Computed values

Fe4Si2Zr (space group #136) was studied in PBEsol, where its bulk modulus B equals 199 GPa.